aluminum hafnium niobium carbide (Al4HfNbC5) (space group R3m, no. 160) by MACE-MPA-0 (machine-learned potential) → C44 102.7 GPa
cadmium manganese oxide (CdMn2O4) (space group I41/a, no. 88) by r²SCAN (remark: not the ground state) → density 5.680 g/cc, average nearest-neighbor distance ⟨dNN⟩ 1.962 Å, cell parameter a 6.280 Å, c 8.488 Å, ⟨d⟩ from the Cd site to its 4 NNs 2.176 Å; vs experiment: CdMn2O4 (I41/amd): density 5520 kg/m³
ordered Ga0.5Al0.5P (space group Cm, no. 8), (001) plane strained biaxially by +0.8% by PBEsol → strain energy 1.180 meV per atom, direction-averaged in-plane stress σip (positive for tension) 1.224 GPa
Co3Ti3Ge2Si (space group P-6, no. 174), (0001) plane strained biaxially by +2% by PBEsol → average DOS within approximately ±0.2 eV of the Fermi level 0.926 states/eV per atom, strain energy 8.541 meV per atom, direction-averaged in-plane stress σip (positive for tension) 4.780 GPa
D022 Al3Ti by LDA → average DOS within approximately ±0.2 eV of the Fermi level 0.428 states/eV per atom
BaPbZr2O6 (space group Pmm2) by PBE+U (remark: doubtful) → CBM effective mass 0.65 m0
ordered InP0.75As0.25 (space group Pm, no. 6) by WC → E_f -0.19 eV/atom
intermetallic Fe4CoNi3 (space group I4/mmm, no. 139) by PBEsol → magnetic moment per atom 1.65 μB per atom
InB5As6 (space group Amm2, no. 38) by rev-vdW-DF2 → cell parameter a 7.224 Å, cell length b 3.489 Å, c 18.89 Å, density 4.312 g/cc, average nearest-neighbor distance ⟨dNN⟩ 2.008 Å, shortest As–neighbor distance in the first coordination shell 1.872 Å
copper aluminum oxide (CuAlO2) (space group I-42d, no. 122), (001) plane strained biaxially by +1.6% by PBEsol → out-of-plane strain normal to (001) -2.088 %
Mo4S5Se3 (space group Pm), Pm order with 35% unlike pairs by r²SCAN+rVV10 → computed minimum direct band gap 1.193 eV
YLuAl2O6 (space group I-42m) by PBE → average volume per atom 10.1 Å3/atom
intermetallic CoPtPdNi (space group Pm, no. 6), (001) plane strained biaxially by -1% by PBEsol → cell parameter a 5.268 Å, cell length b 2.633 Å, c 7.758 Å, density 13.74 g/cc, average nearest-neighbor distance ⟨dNN⟩ 2.585 Å, shortest Ni–neighbor distance in the first coordination shell 2.567 Å
ordered SnS1.25Se0.75 (space group Cm, no. 8), (100) plane strained biaxially by -4.5% by LDA → strain energy 26.70 meV per atom, direction-averaged in-plane stress σip (positive for tension) -4.457 GPa
RhPtO4 (space group Pmmm), +1.2% biaxial strain in the (001) plane by optB88-vdW → average DOS within approximately ±0.4 eV of the Fermi level 0.600 states/eV per atom
ordered Mg0.25Zn0.75Te (space group Amm2, no. 38) by PBEsol → average volume per atom 29.2 Å3/atom